bixbyite Y2O3, Bi-on-Y substitution, Y site with 6 O ligands, mean bond length 2.28 Å, net spin moment 1 μB when the charge is -1 and 0 μB when it is -2, metastable geometry at charge -1 / DD-r²SCAN (remark: one charge is never the lowest (negative U); such values missed their lab check) / lattice relaxation energy in charge state -1, starting from the relaxed structure of charge state -2: 1.14 eV / SHR in charge state -1, from the geometry of charge state -2: 44 / ħΩ (charge -1, -1/-2 configuration coordinate): 21 meV / lattice relaxation energy in charge state -2, starting from the relaxed structure of charge state -1: 1.24 eV / SHR in charge state -2, from the geometry of charge state -1: 47 / ħΩ (charge -2, -1/-2 configuration coordinate): 22 meV
zinc blende Ge0.5Si0.5, Ni-on-Ge substitution / hybrid DFT (HSE06) (remark: unreliable, as a larger cell changes the relaxation energy greatly; this method missed its lab check on levels) / lattice reorganization energy λ (e⁻ capture, initial q = 0): 0.20 eV